* ZnPdF6 in P21/c, No. 14: r²SCAN+rVV10 net magnetic moment μ 0.00 μB/atom
* Ba3Sr2Fe3O10(O2) in P4/mmm, No. 123: r²SCAN+U (remark: the magnetic order is undecided) net magnetic moment μ 0.60 μB/atom
* MnSeI in Pmmn, No. 59: DFT (r2SCAN) net magnetic moment μ 1.33 μB/atom
* ZnNi4O8 in C2/m, No. 12: r²SCAN+U (remark: the magnetic order is undecided) net magnetic moment μ 0.15 μB/atom